Simulation summary

BaPdSn in P2<sub>1</sub>3; PBEsol; N(E) within ~0.4 eV of E<sub>F</sub> 0.375 states/eV per atom; polycrystalline shear modulus in the Voigt-Reuss-Hill approximation 15.25 GPa; Young's modulus (Voigt–Reuss–Hill average) 41.62 GPa; c<sub>11</sub> 69.38 GPa; c<sub>12</sub> 42.42 GPa; c<sub>44</sub> 16.55 GPa
CsRbLi<sub>2</sub>Br<sub>4</sub> in Imm2; LDA; enthalpy of mixing ΔH<sub>mix</sub> from the Immm end members RbLiBr<sub>2</sub> and CsLiBr<sub>2</sub> 3.221 meV atom⁻¹
Pt<sub>2</sub>B in P6<sub>3</sub>/mmc, F substituting for B (F<sub>B</sub>), substituted fraction x = 1/8; PBEsol; substitution energy 1.3 eV
Sc<sub>4</sub>RhNi<sub>2</sub> in R-3m, (0001) slab, 14.4 Å thick film; HSE06; N(E) within ~0.2 eV of E<sub>F</sub> 0.363 states/eV per atom
Hf<sub>2</sub>GaC in R-3m; r²SCAN; formation energy per atom -0.9 eV atom⁻¹
Ir<sub>3</sub>Rh<sub>2</sub> in I4/mmm, (110) slab, 5.7 Å thick film; PBEsol; workfunction 5.3 eV
LaCr<sub>6</sub>S<sub>8</sub> in R-3, Se substituting for S (Se<sub>S</sub>) (3-fold site), substituted fraction x = 1/16; revTPSS; N(E) within ~0.4 eV of E<sub>F</sub> 0.429 states/eV per atom
HfSn2S3Se3 in R3, sheet, 1 layer; HSE06+D3; calculated minimum direct band gap 1.762 eV